CaMgO<sub>10</sub>V<sub>4</sub> (space group Amm2) by CHGNet 0.3.0 (machine-learned potential) (remark: doubtful: the cell and its end members may not have kept one structure) => energy relative to the composition-weighted average of MgV<sub>2</sub>O<sub>5</sub> and CaV<sub>2</sub>O<sub>5</sub> in their Cmcm forms 7.608 meV per atom